DFT results

| compound | symmetry | case | method | remark | result |
|---|---|---|---|---|---|
| Na₃Mn₂BiO₆ | No. 12 | 15 GPa | HSE | - | net magnetic moment μ 0.00 μB/atom |
| beta-Pt₂Si | - | - | DFT-LDA | - | DOS within ~0.2 eV of EF 0.213 states/eV per atom |
| C₁₈H₁₉Br₂FeN₆O₃S₂ | No. 9 | - | HSE | - | net magnetic moment μ 0.10 μB/atom |
| YPd₅Al₂ | No. 139 | - | RPA@r2SCAN | - | ΔHf -0.98 eV per atom |
| LiSn₂Cl₅ | No. 1 | +3% equibiaxial strain in (001) | HSE | - | calculated energy gap 3.17 eV |
| BeMg2SSe2 | Imm2 | - | PET-OMAD-S (machine-learned potential) | without LO-TO splitting | top zone-centre optical mode 508 cm⁻¹ |
| CsRbCu2SSe | Amm2 | - | GGA-PBEsol | - | volume per atom 32.6 Å³/atom |
| Mn₆GaGe | No. 123 | -1% equibiaxial strain in (100) | GGA-PBEsol | - | volume per atom 11.9 Å³/atom |